Simulation summary

At the PBEsol (partly with r2SCAN force constants) + T-matrix and Boltzmann transport level, zirconium on a lattice site in diamond (carbon) (defect conc. 1E20/cm³, charge 0) (remark: the same calculation in r2SCAN missed its lab check; from a small supercell, whose images affect the defect strongly) shows a phonon thermal conductivity at room temperature with the defect's mass mismatch but unchanged force constants of 565 W/(m K) and a lattice thermal conductivity at room temperature with defect scattering from force-constant changes only of 719 W/(m K). At the r2SCAN + T-matrix and Boltzmann transport level, an interstitial molybdenum atom in w-aluminum nitride (neutral defects, 1 × 10²⁰ cm⁻³, directionally averaged) (remark: this method missed its lab check) shows a lattice thermal conductivity at room temperature with defect scattering from force-constant changes only (defect mass neglected) of 194 W/(m K). At the r2SCAN + T-matrix and Boltzmann transport level, Ca on Ga's site in wurtzite GaN (P63mc) (charge -1, no free-carrier scattering, 1e20 defects/cm³, averaged over directions) (remark: this method missed its lab check on dopants that give free carriers) shows a phonon thermal conductivity at room temperature with the defect's mass mismatch but unchanged force constants of 191 W/(m K). According to PBEsol (partly with r2SCAN force constants) + T-matrix and Boltzmann transport, a vacancy on Ga's site in zinc-blende GaAs (F-43m) (charge -3, no free-carrier scattering, 1e20 defects/cm³) (remark: the same calculation in r2SCAN missed its lab check on dopants that give free carriers; the defect's scattering is probably a little low; the change in the bonds probably reaches beyond the atoms calculated; from a small supercell, whose images affect the defect strongly; a lower structure may have been missed; this charge state may not be the stable one) has a phonon thermal conductivity kph at room temperature for a Casimir length of 20 nm of 4.06 W/(m K), a phonon thermal conductivity kph at room temperature for a Casimir length of 100 nm of 6.64 W/(m K) and a phonon thermal conductivity kph at room temperature for a Casimir length of 1000 nm of 10.4 W/(m K).